When BeCd4Se2Te3 in Cm is calculated with DFT-r2SCAN, the volume is 29.8 Å³ per atom.
When zirconium(IV) silicate in I-4m2, No. 119 is calculated with DFT-PBEsol, the lattice constant a is 3.717 Å, the lattice constant c is 9.886 Å, the density is 4.457 g/cm³ and the mean distance to the nearest neighbour is 1.836 Å. In experiments on ZrSiO4 (α, I41/amd), the density is 4.7 g/cm³.